Relaxed structures from a DFT study of the aqueous equilibrium [Co(NH3)3(H2O)3]²⁺ + NH3 ⇌ [Co(NH3)4(H2O)2]²⁺ + H2O

They can include metastable forms and fragments. Learned potentials proposed many of the starting structures.

A dissolved species with 12 outer waters (1 Co, 40 H, 4 N and 14 O atoms, charge +2, doublet), relaxed in B3LYP-D4 in a continuum of water:
59
pbc="F F F"
Co 0.055 0.098 1.014
N -0.611 1.565 2.212
H -0.034 2.407 2.125
H -1.567 1.843 1.975
H -0.62 1.328 3.207
N -0.042 1.385 -0.524
H 0.51 1.103 -1.336
H -1.003 1.496 -0.855
H 0.289 2.318 -0.271
N 0.742 -1.353 -0.183
H 0.435 -2.285 0.12
H 0.46 -1.248 -1.16
H 1.765 -1.369 -0.185
N 0.113 -1.153 2.579
H 0.891 -0.927 3.207
H -0.741 -1.097 3.139
H 0.212 -2.137 2.312
O 2.273 0.862 1.465
O -2.152 -0.603 0.493
H 2.894 0.41 0.843
H 2.514 0.567 2.371
H -2.098 -0.603 -0.495
H -2.782 0.127 0.696
O 2.403 3.362 -1.937
H 2.293 3.427 -0.954
H 1.606 3.771 -2.308
O 2.644 -0.034 4.064
H 2.645 0.677 4.725
H 3.44 -0.553 4.261
O 0.421 -0.663 -3.437
H 1.213 -0.14 -3.168
H 0.754 -1.555 -3.614
O -3.919 1.516 0.65
H -3.744 1.713 -0.304
H -3.698 2.331 1.124
O 2.099 3.462 0.784
H 2.777 3.996 1.223
H 2.23 2.535 1.115
O -0.2 -3.941 1.188
H 0.019 -4.806 0.811
H -1.155 -3.802 0.987
O -2.789 -3.212 0.583
H -3.528 -3.442 1.166
H -2.658 -2.23 0.674
O -3.396 1.73 -2.038
H -2.773 2.422 -2.306
H -2.919 0.878 -2.195
O 2.671 0.778 -2.682
H 3.28 0.785 -3.437
H 2.552 1.736 -2.434
O 3.755 -0.399 -0.452
H 4.717 -0.283 -0.448
H 3.44 0.024 -1.289
O -2.069 -0.661 -2.245
H -1.175 -0.66 -2.66
H -2.432 -1.572 -2.355
O -3.024 -3.241 -2.182
H -3.944 -3.363 -2.462
H -3.039 -3.32 -1.198
